Relaxed structures from a DFT study of La in place of Hf at the 180° domain wall on (010) in polar orthorhombic (Pca21) Hf0.5Zr0.5O2

They can include metastable forms and reference structures, such as a clean host or a free molecule. Learned potentials proposed many of the starting structures, and made any amorphous part.

The defect with the wall at one place (Hf43LaO176Zr44, charge -1), relaxed in r2SCAN+rVV10:
264
Lattice="5.1317 5.1459 0 -5.1317 5.1459 0 -0.1282 0.0544 54.5146" pbc="T T T"
O -3.826 6.201 -0.002
O 1.306 6.201 -0.002
Hf 0.075 2.515 1.168
Zr -2.45 5.227 1.192
Zr 2.682 5.227 1.192
Hf 0.075 7.661 1.168
O -0.73 0.803 2.196
O 1.834 1.909 2.155
O -0.731 5.949 2.196
O 1.834 7.055 2.155
O -0.878 3.422 2.697
O -3.445 4.437 2.746
O 1.687 4.437 2.746
O -0.878 8.568 2.697
Zr -2.586 2.75 3.799
Zr 2.546 2.75 3.799
Hf -0.021 5.029 3.817
Hf -0.021 10.175 3.817
O -1.268 1.414 4.747
O -3.85 6.373 4.742
O 1.282 6.373 4.742
O -1.268 6.56 4.747
O 1.275 3.819 5.14
O -1.273 3.966 5.137
O 3.858 3.966 5.137
O 1.275 8.965 5.14
Hf 0.004 2.444 6.102
Zr -2.561 5.339 6.11
Zr 2.571 5.339 6.109
Hf 0.004 7.59 6.102
O 1.872 1.963 7.033
O 1.872 7.109 7.033
O -0.682 0.718 7.058
O -0.682 5.864 7.058
O -0.704 3.303 7.762
O -3.282 4.527 7.787
O 1.85 4.527 7.787
O -0.703 8.449 7.762
Zr -2.577 2.771 8.757
Zr 2.555 2.77 8.757
Hf -0.011 5.015 8.763
Hf -0.012 10.161 8.763
O -1.274 1.388 9.661
O -3.856 6.404 9.658
O 1.276 6.403 9.658
O -1.273 6.534 9.66
O 1.264 3.836 10.095
O -1.286 3.957 10.092
O 3.845 3.956 10.092
O 1.264 8.982 10.095
Hf -0.006 2.442 11.036
Zr -2.572 5.348 11.045
Zr 2.56 5.347 11.045
Hf -0.006 7.587 11.036
O -0.684 0.718 11.984
O 1.871 1.971 11.958
O -0.685 5.865 11.986
O 1.869 7.115 11.961
O -0.694 3.304 12.696
O -3.273 4.535 12.722
O 1.859 4.534 12.722
O -0.694 8.449 12.695
Zr -2.574 2.771 13.693
Zr 2.559 2.77 13.693
Hf -0.006 5.022 13.699
Hf -0.008 10.169 13.698
O -1.27 1.401 14.599
O -3.852 6.402 14.6
O 1.283 6.398 14.608
O -1.264 6.546 14.607
O 1.264 3.826 15.019
O -1.287 3.978 15.013
O 3.843 3.974 15.009
O 1.262 8.969 15.018
Hf -0.017 2.461 15.983
Zr -2.58 5.341 15.994
Zr 2.556 5.333 15.996
Hf -0.016 7.604 15.982
O 1.789 1.938 16.944
O -0.76 0.773 16.958
O -0.776 5.933 16.997
O 1.781 7.066 16.961
O -0.741 3.368 17.592
O -3.299 4.495 17.612
O 1.816 4.508 17.631
O -0.749 8.505 17.583
Zr -2.527 2.715 18.627
Zr 2.618 2.713 18.627
Hf 0.032 5.063 18.639
Hf 0.03 10.219 18.63
O -1.122 1.495 19.611
O -3.715 6.292 19.639
O 1.379 6.312 19.718
O -1.156 6.616 19.698
O 1.215 3.674 19.843
O 3.792 4.109 19.844
O 1.183 8.823 19.806
O -1.325 4.082 19.891
Zr -2.611 5.23 21.036
Hf -0.083 2.614 21.051
Zr 2.477 5.151 21.053
Hf -0.026 7.715 21.067
O 3.646 6.413 22.138
O 1.265 1.567 22.189
O -3.708 3.97 22.199
O -1.351 8.749 22.228
O 1.276 4.131 22.298
O -1.373 6.238 22.306
O -1.176 3.685 22.384
O 1.114 6.633 22.373
La -0.051 0.065 23.549
Zr -2.592 2.604 23.518
Hf -0.05 5.189 23.565
Zr -2.607 7.725 23.582
O 1.125 3.723 24.681
O 3.639 3.945 24.783
O -1.374 4.069 24.755
O 1.26 8.766 24.788
O 1.115 6.287 24.937
O -1.371 6.55 24.857
O -1.479 1.475 24.957
O -3.875 6.466 25.047
Hf -0.134 2.72 25.982
Zr -2.694 5.041 25.998
Zr 2.393 5.04 25.991
Hf -0.134 7.816 25.975
O -1.923 3.273 27.021
O 0.621 4.427 27.014
O -1.925 8.388 27.022
O 0.584 9.602 26.969
O 0.655 6.998 27.641
O 0.608 1.876 27.684
O -1.898 5.84 27.673
O 3.204 5.825 27.678
Hf -0.108 0.163 28.624
Hf -0.099 5.315 28.645
Zr -2.677 7.577 28.632
Zr 2.475 7.571 28.629
O 1.171 3.803 29.608
O -1.374 3.946 29.608
O 3.752 3.945 29.61
O 1.171 8.944 29.586
O -1.397 1.364 30.021
O -3.983 6.364 30.026
O 1.15 6.374 30.02
O -1.396 6.513 30.018
Hf -0.108 2.744 30.919
Zr -2.676 4.997 30.924
Zr 2.457 4.998 30.928
Hf -0.108 7.897 30.915
O -1.981 3.228 31.894
O 0.575 4.464 31.924
O -1.978 8.377 31.898
O 0.577 9.61 31.921
O 0.562 1.905 32.639
O 0.563 7.051 32.635
O -1.992 5.795 32.661
O 3.142 5.794 32.665
Hf -0.111 0.18 33.583
Hf -0.112 5.328 33.582
Zr -2.678 7.565 33.573
Zr 2.453 7.565 33.573
O 1.169 3.813 34.525
O -1.381 3.93 34.52
O 3.751 3.93 34.521
O 1.169 8.959 34.525
O -1.393 1.36 34.964
O -3.976 6.383 34.962
O 1.155 6.383 34.961
O -1.394 6.507 34.964
Hf -0.108 2.755 35.852
Zr -2.674 4.995 35.859
Zr 2.458 4.995 35.858
Hf -0.108 7.901 35.852
O -1.987 3.232 36.819
O 0.566 4.476 36.844
O -1.987 8.378 36.819
O 0.566 9.622 36.844
O 0.556 1.913 37.569
O -1.999 5.796 37.593
O 3.133 5.796 37.594
O 0.556 7.059 37.569
Hf -0.112 0.186 38.517
Hf -0.112 5.332 38.517
Zr -2.678 7.568 38.509
Zr 2.454 7.568 38.509
O 1.168 3.818 39.449
O -1.382 3.932 39.446
O 3.749 3.932 39.446
O 1.168 8.964 39.449
O -1.39 1.363 39.891
O -3.973 6.388 39.888
O 1.159 6.388 39.888
O -1.39 6.509 39.891
Hf -0.107 2.759 40.786
Zr -2.673 4.998 40.792
Zr 2.459 4.998 40.792
Hf -0.107 7.905 40.786
O -1.986 3.234 41.744
O -1.986 8.38 41.744
O 0.567 4.481 41.769
O 0.567 9.627 41.769
O 0.562 1.915 42.493
O -1.993 5.801 42.519
O 3.139 5.801 42.519
O 0.562 7.061 42.493
Zr -2.672 7.571 43.442
Zr 2.46 7.571 43.442
Hf -0.106 0.189 43.45
Hf -0.106 5.335 43.45
O 1.172 3.819 44.376
O -1.378 3.937 44.373
O 3.753 3.937 44.373
O 1.172 8.965 44.376
O -1.382 1.367 44.815
O -3.964 6.389 44.812
O 1.167 6.389 44.812
O -1.382 6.513 44.815
Hf -0.099 2.76 45.72
Zr -2.665 5.002 45.728
Zr 2.467 5.002 45.728
Hf -0.099 7.906 45.72
O -1.966 3.241 46.679
O 0.587 4.476 46.703
O -1.966 8.387 46.679
O 0.587 9.622 46.703
O 0.578 1.91 47.413
O -1.976 5.81 47.438
O 3.155 5.81 47.438
O 0.578 7.056 47.413
Hf -0.104 0.184 48.381
Hf -0.104 5.33 48.381
Zr -2.67 7.58 48.375
Zr 2.462 7.58 48.375
O 1.17 3.808 49.327
O -1.378 3.953 49.325
O 3.753 3.953 49.325
O 1.17 8.954 49.327
O -1.376 1.394 49.728
O -3.958 6.365 49.724
O 1.173 6.365 49.724
O -1.376 6.54 49.728
Hf -0.078 2.745 50.664
Zr -2.645 5.022 50.682
Zr 2.486 5.022 50.682
Hf -0.078 7.891 50.664
O -1.815 3.315 51.703
O -4.383 4.375 51.748
O 0.749 4.375 51.748
O -1.815 8.461 51.703
O 0.638 1.84 52.284
O -1.927 5.851 52.322
O 3.205 5.851 52.322
O 0.638 6.986 52.284
Hf -0.152 0.118 53.317
Hf -0.152 5.264 53.317
Zr -2.755 7.683 53.298
Zr 2.376 7.683 53.298
O -1.37 1.568 54.477
O 1.162 3.785 54.479
O -1.384 4.039 54.492
O 3.747 4.039 54.492
O -1.37 6.714 54.477
O 1.162 8.93 54.479

The defect with the wall at one place (Hf43LaO176Zr44, charge -1), relaxed in r2SCAN+rVV10:
264
Lattice="5.1317 5.1459 0 -5.1317 5.1459 0 -0.1282 0.0544 54.5146" pbc="T T T"
O -1.327 3.984 -0.005
O 3.805 3.984 -0.005
O -3.914 6.2 0.005
O 1.218 6.2 0.005
Hf -0.009 2.506 1.171
Zr -2.538 5.225 1.192
Zr 2.594 5.225 1.192
Hf -0.009 7.652 1.171
O 1.756 1.906 2.163
O -0.807 5.931 2.201
O 4.325 5.931 2.2
O 1.756 7.052 2.163
O -0.939 3.397 2.723
O -0.94 8.543 2.723
O -3.506 4.44 2.769
O 1.625 4.44 2.77
Zr -2.668 2.741 3.805
Zr 2.464 2.741 3.805
Hf -0.103 5.017 3.821
Hf -0.103 10.163 3.821
O 1.193 1.22 4.753
O -1.356 1.399 4.757
O 1.193 6.366 4.753
O -1.356 6.544 4.757
O 1.192 3.808 5.155
O -1.356 3.954 5.152
O 3.775 3.954 5.152
O 1.192 8.954 5.155
Hf -0.084 2.432 6.105
Zr -2.649 5.326 6.112
Zr 2.482 5.326 6.112
Hf -0.084 7.577 6.105
O 1.784 1.95 7.044
O 1.784 7.096 7.044
O -0.77 5.851 7.068
O 4.362 5.851 7.068
O -0.789 3.284 7.776
O -3.367 4.517 7.801
O 1.765 4.517 7.801
O -0.789 8.43 7.776
Zr -2.67 2.757 8.76
Zr 2.462 2.757 8.76
Hf -0.104 4.999 8.766
Hf -0.104 10.145 8.767
O 1.178 1.245 9.667
O -1.371 1.37 9.669
O 1.178 6.391 9.667
O -1.372 6.515 9.67
O 1.171 3.821 10.107
O -1.379 3.94 10.104
O 3.753 3.939 10.105
O 1.171 8.967 10.107
Hf -0.103 2.424 11.037
Zr -2.669 5.331 11.046
Zr 2.463 5.331 11.046
Hf -0.103 7.569 11.037
O 1.779 1.955 11.963
O -0.775 5.843 11.989
O 4.357 5.842 11.988
O 1.78 7.102 11.963
O -0.79 3.277 12.71
O -3.368 4.522 12.737
O 1.764 4.521 12.735
O -0.787 8.422 12.711
Zr -2.683 2.759 13.695
Zr 2.45 2.756 13.695
Hf -0.117 4.996 13.702
Hf -0.116 10.143 13.701
O 1.167 1.244 14.594
O -1.384 1.368 14.593
O 1.167 6.391 14.592
O -1.385 6.513 14.597
O 1.155 3.819 15.033
O -1.396 3.938 15.03
O 3.736 3.939 15.028
O 1.155 8.967 15.04
Hf -0.118 2.421 15.969
Zr -2.683 5.328 15.987
Zr 2.449 5.331 15.978
Hf -0.119 7.569 15.971
O 1.753 1.95 16.899
O -0.793 5.843 16.916
O 4.334 5.843 16.916
O 1.755 7.097 16.899
O -0.818 3.28 17.628
O -0.816 8.43 17.627
O -3.375 4.522 17.677
O 1.728 4.518 17.651
Zr -2.694 2.743 18.634
Zr 2.436 2.765 18.627
Hf -0.128 4.987 18.626
Hf -0.131 10.147 18.638
O -1.402 6.507 19.519
O 3.744 6.508 19.539
O 1.145 1.253 19.566
O 1.154 6.382 19.553
O 3.7 3.984 19.929
O 1.132 3.792 19.95
O -1.401 3.93 19.956
O 1.122 8.928 19.963
Hf -0.138 2.447 20.933
Zr -2.68 5.314 20.906
Zr 2.382 5.338 20.941
Hf -0.173 7.548 20.926
O -1.002 5.899 21.935
O 3.82 6.255 22.044
O 1.485 1.686 22.063
O 1.355 6.869 22.106
O -0.992 8.497 22.416
O -3.138 4.216 22.456
O 1.762 4.362 22.534
O -0.636 3.37 22.607
Zr -2.433 2.609 23.522
La -5.021 5.147 23.508
Hf 0.069 5.127 23.533
Zr 2.578 2.707 23.616
O -1.075 6.625 24.599
O 1.432 6.268 24.688
O 1.229 3.75 24.825
O -1.247 4.114 24.821
O -1.206 1.53 24.896
O 3.766 3.969 24.932
O -3.613 6.435 24.894
O 1.382 8.756 24.894
Hf 0.062 2.632 26.04
Zr -2.517 5.123 26.018
Zr 2.573 5.225 26.012
Hf -0.004 7.714 25.966
O -1.209 3.631 27.297
O 1.348 4.143 27.286
O -3.756 4.163 27.326
O -1.309 6.24 27.263
O 1.223 6.689 27.286
O 1.178 1.562 27.411
O 3.761 6.201 27.408
O -1.135 8.755 27.358
Zr -2.559 2.579 28.502
Hf -5.104 5.173 28.507
Hf 0.011 5.183 28.487
Zr -2.535 7.758 28.498
O 1.239 3.683 29.68
O -1.313 4.116 29.688
O 3.815 4.13 29.726
O 1.235 8.814 29.706
O -1.481 1.51 29.94
O -4.049 6.29 29.939
O 1.093 6.298 29.855
O -1.448 6.628 29.863
Hf -0.108 2.72 30.919
Zr -2.69 5.061 30.931
Zr 2.435 5.083 30.934
Hf -0.125 7.867 30.922
O -1.898 3.299 31.945
O -1.915 8.432 31.934
O 0.646 4.439 31.957
O 0.653 9.572 31.977
O 0.663 1.872 32.593
O -1.877 5.869 32.602
O 3.243 5.853 32.625
O 0.688 7.001 32.561
Hf -0.081 0.183 33.576
Hf -0.081 5.329 33.569
Zr -2.652 7.599 33.561
Zr 2.486 7.599 33.558
O 1.188 3.815 34.543
O -1.36 3.966 34.542
O 3.77 3.962 34.541
O 1.189 8.956 34.547
O -1.383 1.389 34.962
O -3.964 6.389 34.959
O 1.164 6.39 34.95
O -1.383 6.533 34.952
Hf -0.095 2.767 35.857
Zr -2.661 5.015 35.862
Zr 2.469 5.018 35.86
Hf -0.097 7.91 35.856
O -1.966 3.251 36.837
O -1.969 8.396 36.834
O 0.587 4.485 36.861
O 0.586 9.63 36.861
O 0.569 1.922 37.575
O -1.983 5.815 37.598
O 3.146 5.813 37.6
O 0.571 7.067 37.574
Hf -0.109 0.196 38.519
Hf -0.109 5.342 38.52
Zr -2.675 7.583 38.508
Zr 2.457 7.582 38.509
O 1.169 3.828 39.463
O -1.381 3.946 39.46
O 3.751 3.945 39.459
O 1.169 8.973 39.463
O -1.395 1.375 39.902
O -3.977 6.398 39.899
O 1.155 6.398 39.899
O -1.395 6.521 39.901
Hf -0.111 2.769 40.79
Zr -2.677 5.009 40.795
Zr 2.454 5.009 40.795
Hf -0.111 7.915 40.79
O -1.992 3.244 41.758
O 0.561 4.488 41.784
O -1.992 8.39 41.758
O 0.561 9.634 41.783
O 0.544 1.923 42.506
O -2.01 5.809 42.531
O 3.122 5.809 42.531
O 0.544 7.069 42.506
Zr -2.693 7.58 43.444
Zr 2.438 7.58 43.444
Hf -0.128 0.196 43.454
Hf -0.128 5.342 43.454
O 1.149 3.826 44.39
O -1.4 3.944 44.387
O 3.731 3.944 44.387
O 1.149 8.972 44.39
O -1.41 1.375 44.828
O -3.992 6.396 44.825
O 1.14 6.396 44.825
O -1.41 6.521 44.828
Hf -0.127 2.767 45.724
Zr -2.693 5.008 45.731
Zr 2.439 5.008 45.731
Hf -0.127 7.912 45.724
O -1.995 3.249 46.694
O 0.559 4.48 46.719
O -1.995 8.395 46.694
O 0.559 9.626 46.719
O 0.536 1.914 47.426
O 0.536 7.06 47.426
O -2.018 5.815 47.451
O 3.114 5.815 47.451
Hf -0.15 0.188 48.386
Hf -0.15 5.334 48.386
Zr -2.717 7.585 48.378
Zr 2.415 7.585 48.378
O 1.123 3.811 49.343
O -1.425 3.958 49.34
O 3.707 3.958 49.34
O 1.123 8.957 49.343
O -1.429 1.401 49.741
O -4.011 6.365 49.736
O 1.121 6.365 49.736
O -1.429 6.547 49.741
Hf -0.131 2.748 50.67
Zr -2.698 5.024 50.686
Zr 2.434 5.024 50.686
Hf -0.131 7.894 50.67
O -1.851 3.331 51.73
O -1.851 8.477 51.73
O -4.417 4.361 51.777
O 0.714 4.361 51.778
O 0.572 1.83 52.29
O -1.991 5.864 52.328
O 3.14 5.864 52.328
O 0.572 6.976 52.29
Zr 2.297 2.543 53.297
Hf -0.231 5.257 53.319
Hf 4.901 5.257 53.319
Zr 2.298 7.689 53.297
O -1.46 1.566 54.487
O 1.091 3.782 54.501
O -1.46 6.712 54.487
O 1.091 8.928 54.501

The defect with the wall at one place (Hf43LaO176Zr44, charge -1), relaxed in r2SCAN+rVV10:
264
Lattice="5.1317 5.1459 0 -5.1317 5.1459 0 -0.1282 0.0544 54.5146" pbc="T T T"
O -1.319 3.99 -0.003
O 3.813 3.99 -0.003
O -3.909 6.204 0.004
O 1.222 6.204 0.004
Hf -0.005 2.511 1.168
Zr -2.533 5.23 1.189
Zr 2.599 5.23 1.189
Hf -0.005 7.657 1.168
O 1.761 1.912 2.16
O -0.803 5.937 2.198
O 4.329 5.937 2.198
O 1.761 7.058 2.16
O -0.935 3.403 2.722
O -0.936 8.548 2.722
O -3.503 4.449 2.769
O 1.629 4.449 2.769
Zr -2.668 2.75 3.801
Zr 2.464 2.75 3.802
Hf -0.102 5.024 3.819
Hf -0.102 10.17 3.819
O 1.192 1.23 4.75
O -1.358 1.406 4.754
O 1.192 6.376 4.75
O -1.358 6.552 4.754
O 1.191 3.816 5.153
O -1.357 3.963 5.15
O 3.774 3.963 5.15
O 1.191 8.962 5.153
Hf -0.087 2.441 6.101
Zr -2.652 5.335 6.108
Zr 2.48 5.335 6.108
Hf -0.087 7.587 6.101
O 1.781 1.959 7.04
O 1.781 7.105 7.04
O -0.774 5.861 7.064
O 4.358 5.861 7.064
O -0.794 3.293 7.773
O -3.372 4.529 7.798
O 1.76 4.529 7.798
O -0.794 8.439 7.773
Zr -2.677 2.768 8.755
Zr 2.454 2.768 8.755
Hf -0.112 5.009 8.762
Hf -0.112 10.155 8.762
O 1.168 1.257 9.661
O -1.381 1.38 9.665
O 1.168 6.403 9.662
O -1.381 6.525 9.665
O 1.161 3.832 10.104
O -1.388 3.951 10.101
O 3.744 3.95 10.101
O 1.162 8.978 10.104
Hf -0.114 2.435 11.03
Zr -2.68 5.343 11.039
Zr 2.453 5.343 11.04
Hf -0.113 7.581 11.031
O 1.77 1.969 11.956
O -0.787 5.855 11.983
O 4.348 5.853 11.981
O 1.77 7.114 11.957
O -0.802 3.287 12.706
O -3.381 4.536 12.732
O 1.753 4.536 12.732
O -0.799 8.432 12.709
Zr -2.7 2.774 13.689
Zr 2.433 2.77 13.689
Hf -0.133 5.008 13.695
Hf -0.133 10.155 13.695
O 1.149 1.26 14.581
O 1.146 6.407 14.583
O -1.403 6.523 14.591
O 3.728 6.525 14.58
O 1.137 3.836 15.029
O 3.718 3.946 15.027
O -1.415 3.952 15.025
O 1.137 8.985 15.036
Hf -0.137 2.432 15.958
Zr -2.705 5.345 15.976
Zr 2.434 5.347 15.969
Hf -0.136 7.582 15.961
O 1.749 1.974 16.878
O 4.349 5.837 16.881
O -0.809 5.859 16.911
O 1.757 7.121 16.871
O -0.836 3.296 17.617
O -0.812 8.432 17.639
O 1.716 4.537 17.651
O -3.397 4.553 17.681
Zr -2.742 2.778 18.62
Zr 2.41 2.777 18.618
Hf -0.161 4.994 18.617
Hf -0.168 10.165 18.637
O 3.68 6.519 19.421
O 1.116 1.28 19.541
O 1.101 6.425 19.489
O -1.445 6.507 19.517
O 3.674 3.954 19.937
O 1.112 3.822 19.951
O -1.431 3.913 19.959
O 1.108 9.007 20.014
Hf -0.169 2.426 20.877
Zr -2.67 5.341 20.908
Zr 2.34 5.362 20.895
Hf -0.171 7.565 20.888
O 4.072 5.957 21.729
O -0.748 5.772 21.792
O 1.631 7.098 21.893
O 1.578 1.79 21.977
O -0.968 8.325 22.5
O -3.009 4.452 22.636
O 1.756 4.483 22.606
O -0.672 3.179 22.669
La -0.005 10.252 23.482
Zr -2.587 2.695 23.59
Zr 2.457 2.752 23.618
Hf -0.092 4.999 23.562
O -1.292 6.507 24.531
O 1.222 6.339 24.567
O -1.372 1.473 24.768
O -3.789 6.472 24.795
O 1.156 3.816 24.934
O -1.322 4.006 24.934
O 3.697 3.892 25.011
O 1.293 8.833 24.996
Zr 2.464 5.305 25.928
Hf -0.101 7.597 25.879
Hf -0.061 2.497 25.99
Zr -2.604 5.256 25.96
O -1.136 6.137 27.131
O 1.398 6.82 27.122
O 3.96 6.121 27.204
O 1.362 1.654 27.261
O -0.886 3.533 27.473
O -3.398 4.315 27.529
O 1.686 4.287 27.473
O -0.803 8.633 27.483
Zr -2.479 2.61 28.487
Hf 0.087 5.14 28.505
Hf -5.025 5.151 28.495
Zr -2.438 7.794 28.488
O -1.18 1.533 29.747
O 1.389 6.235 29.699
O -1.162 6.661 29.712
O 1.388 3.63 29.794
O -1.153 4.137 29.816
O 3.964 4.138 29.804
O -3.765 6.236 29.78
O 1.39 8.758 29.819
Hf 0.068 2.602 30.955
Zr -2.519 5.144 30.964
Zr 2.617 5.165 30.955
Hf 0.045 7.752 30.957
O -1.229 3.599 32.231
O -3.816 4.14 32.233
O 1.317 4.143 32.216
O -1.233 8.751 32.224
O 1.235 1.543 32.299
O -1.308 6.21 32.275
O 3.815 6.2 32.295
O 1.247 6.684 32.254
Zr -2.54 2.571 33.444
Hf -5.099 5.181 33.449
Hf 0.028 5.17 33.434
Zr -2.536 7.723 33.448
O 1.256 3.669 34.624
O -1.296 4.104 34.631
O 3.835 4.105 34.632
O 1.257 8.813 34.631
O -1.447 1.481 34.847
O -4.026 6.288 34.838
O 1.108 6.288 34.811
O -1.445 6.624 34.839
Hf -0.098 2.715 35.858
Zr -2.672 5.057 35.87
Zr 2.456 5.062 35.867
Hf -0.1 7.86 35.857
O -1.89 3.285 36.871
O 0.662 4.431 36.893
O -1.893 8.43 36.868
O 0.662 9.574 36.898
O 0.689 1.86 37.513
O -1.868 5.856 37.545
O 3.262 5.853 37.546
O 0.695 7 37.504
Hf -0.065 0.177 38.509
Hf -0.065 5.323 38.509
Zr -2.633 7.593 38.497
Zr 2.499 7.591 38.497
O 1.201 3.807 39.473
O -1.348 3.958 39.47
O 3.783 3.958 39.47
O 1.201 8.951 39.474
O -1.366 1.381 39.887
O -3.948 6.385 39.885
O 1.182 6.384 39.883
O -1.365 6.527 39.886
Hf -0.082 2.761 40.791
Zr -2.648 5.01 40.796
Zr 2.483 5.01 40.796
Hf -0.082 7.907 40.791
O -1.955 3.244 41.764
O 0.599 4.481 41.789
O -1.955 8.39 41.764
O 0.598 9.627 41.79
O 0.584 1.915 42.502
O -1.97 5.811 42.527
O 3.161 5.811 42.527
O 0.584 7.061 42.502
Zr -2.664 7.579 43.444
Zr 2.468 7.579 43.444
Hf -0.097 0.191 43.453
Hf -0.097 5.337 43.453
O 1.177 3.822 44.393
O -1.372 3.944 44.389
O 3.759 3.944 44.389
O 1.177 8.968 44.393
O -1.383 1.374 44.827
O -3.965 6.392 44.825
O 1.167 6.392 44.825
O -1.383 6.519 44.827
Hf -0.101 2.764 45.724
Zr -2.667 5.006 45.73
Zr 2.465 5.006 45.73
Hf -0.101 7.91 45.724
O -1.969 3.248 46.696
O 0.585 4.478 46.721
O -1.969 8.394 46.696
O 0.585 9.624 46.721
O 0.56 1.912 47.426
O 0.56 7.058 47.426
O -1.995 5.815 47.451
O 3.137 5.815 47.451
Hf -0.13 0.187 48.384
Hf -0.129 5.332 48.384
Zr -2.696 7.585 48.377
Zr 2.435 7.585 48.377
O 1.142 3.809 49.345
O -1.406 3.959 49.342
O 3.726 3.959 49.342
O 1.142 8.955 49.345
O -1.411 1.401 49.741
O -3.993 6.364 49.736
O 1.139 6.364 49.736
O -1.411 6.547 49.741
Hf -0.114 2.748 50.668
Zr -2.68 5.024 50.686
Zr 2.452 5.024 50.686
Hf -0.114 7.894 50.668
O -1.827 3.336 51.735
O -1.827 8.482 51.735
O -4.394 4.356 51.783
O 0.738 4.356 51.783
O 0.586 1.826 52.287
O -1.978 5.869 52.326
O 3.154 5.869 52.326
O 0.586 6.972 52.287
Zr 2.305 2.548 53.293
Hf -0.221 5.258 53.316
Hf 4.91 5.258 53.316
Zr 2.305 7.694 53.293
O -1.455 1.571 54.484
O 1.1 3.785 54.502
O -1.455 6.717 54.485
O 1.1 8.931 54.502
